First-principles data

[HISS] NbTi5 (space group No. 191) (remark: doubtful: the cell and its end members may not have kept one structure): mixing energy relative to Ti and Nb in the P6/mmm structure = 32.81 meV atom⁻¹